Simulation summary

monoclinic C2H3AuClN (P21/m, No. 11), P = 0.5 GPa; HSE06+D3; computed lowest direct bandgap 4.828 eV; reciprocal of the direction-averaged inverse hole effective mass 3.168 m_e
hexagonal TiCr2AlC2 (chromium titanium aluminum carbide) (P63/mmc, No. 194); DFT (LDA); net spin moment 0.0 μB/atom
orthorhombic K2SI3Br3 (Fmm2, No. 42), (001) plane strained biaxially by +1.6%; DFT (r2SCAN); electron effective mass 0.28 m_e
orthorhombic Sn2PbAu4Ag (Pmm2, No. 25); SG4; cell volume per atom 21 Å3/atom
monoclinic BaC2 (barium carbide) (C2/c, No. 15); SCAN (remark: doubtful: it includes the strain energy of another functional's geometry); formation enthalpy -0.1 eV per atom; vs expt.: BaC2 (I4/mmm): formation enthalpy = -74.057 kJ/mol, or -0.25585 eV/atom (298 K)
tetragonal Al6MnLa (P4/mmm, No. 123), ferromagnetic (001) planes stacked antiferromagnetically; r2SCAN+rVV10; density of states within about 0.4 eV of the Fermi energy 0.350 states/eV per atom; largest single-site spin moment (m_max) 3.046 μ_B
rhombohedral H4GeNCl3 (R3, No. 146); OFR2; strong optical absorption onset E_onset at 10 μm⁻¹ 3.265 eV; R at 589 nm 10.80 %; refractive index at 589 nm 1.979; extinction coefficient k at 589 nm 0.000; refractive index at 193 nm 2.037; extinction coefficient k at 193 nm 0.530
NaS (Cmce); DFT (r2SCAN); computed lowest direct bandgap 2.238 eV
Ta4Nb3 (P6/mmm); DFT (r2SCAN); density of states within about 0.2 eV of the Fermi energy 0.903 states/eV per atom; polycrystalline shear modulus in the Voigt-Reuss-Hill approximation 50.25 GPa; modulus of elasticity (Hill average) 138.5 GPa; elastic stiffness constant C11 265.9 GPa; elastic stiffness constant C12 151.8 GPa; elastic stiffness constant C13 140.8 GPa
rhombohedral Ag3Co4 (R-3m, No. 166); DFT-PBEsol; density of states within about 0.2 eV of the Fermi energy 0.627 states/eV per atom; spin polarisation in the vicinity of the Fermi level -51.82 %; largest single-site spin moment (m_max) 1.738 μ_B
CeAuOS (Cmme), +1.8% shear strain between [010] and [001]; hybrid DFT (HSE06); net spin moment 0.2 μB/atom
monoclinic Pd2Co3Ni2 (C2/m, No. 12); MACE-MPA-0 (machine-learned potential); lowest optical-branch frequency at the BZ center (negative for an imaginary mode) 122.8 cm⁻¹
rhombohedral Co2Fe2Si (R-3m, No. 166), cell parameters taken from Fe2Co2Al; hybrid DFT (HSE06); density of states within about 0.2 eV of the Fermi energy 0.344 states/eV per atom; spin polarisation in the vicinity of the Fermi level -30.99 %; largest single-site spin moment (m_max) 3.030 μ_B
monoclinic Ta2Zr2C3 (C2/m, No. 12), P = 4.5 GPa; DFT (r2SCAN); cell volume per atom 13 Å3/atom
tetragonal Co6MnTi (P4/mmm, No. 123), (001) plane strained biaxially by +1.5%; PET-OMat-S (machine-learned potential); strain energy per atom 4.303 meV per atom; avg. in-plane stress (+ = tension) 3.532 GPa
γ-lead tetragermanate, [100] axis strained uniaxially by +3.6%; HSEsol; computed bandgap energy 5.2 eV